bixbyite In2O3 (Ia-3), Ge on In's site, site 8a at 0 0 0 | r2SCAN with HSE06 band edges (remark: further charges may be stable) | trap level E_t − E_v (0/+) 2.57 eV
LaV3O9 (P21/m), Cr on V's site, site 4f at 0.44 0.57 0.3 | r2SCAN with HSE06 band edges | trap level E_t − E_v (0/+) 2.05 eV | trap depth E_c − E_t (0/+) 2.15 eV
Na8GeAs4 (Fd-3m), Ge on the As site (Ge_As) | HSE06 | trap level E_t − E_v (0/+) 0.32 eV | trap depth E_c − E_t (0/+) 0.39 eV
rhombohedral lanthanum aluminum oxide, N–vacancy complex (N_O–V_Al) | r²SCAN | trap level E_t − E_v (+/2+) 0.97 eV | trap level E_t − E_v (3-/+) 1.74 eV | trap level E_t − E_v (4-/3-) 2.12 eV
zinc-blende InP (F-43m), Cu on In's site | HSE06 (remark: further charges may be stable) | trap level E_t − E_v (2-/-) 0.71 eV | trap depth E_c − E_t (2-/-) 0.70 eV
Ga2CuAsSe2 (I-4m2), Se vacancy (V_Se) | DD-RSH-CAM (remark: further charges may be stable) | trap level E_t − E_v (2-/0) 1.05 eV | trap depth E_c − E_t (2-/0) 0.14 eV
BeZn3O4 (Pmn21), Al-for-Zn substitution (Al_Zn), site multiplicity 4, Wyckoff letter b, coordinates 0.25, 0.33, 0.5 | r2SCAN with HSE06 band edges (remark: further charges may be stable) | trap level E_t − E_v (0/+) 3.43 eV
BaSi4O9 (P321), Ba self-interstitial (Ba_i) | r2SCAN with HSE06 band edges (remark: further charges may be stable) | trap level E_t − E_v (+/2+) 4.83 eV | trap depth E_c − E_t (+/2+) 1.62 eV | trap depth E_c − E_t (0/+) 0.25 eV